First-principles data

- Al8 Mo1 Ti3 (space group No. 44): PET-OMat-S (machine-learned potential) ΔEf -0.4 eV atom⁻¹
- Hf8Al4CN3 (space group P-3m1): DFT (PBEsol) ΔEf -1.1 eV atom⁻¹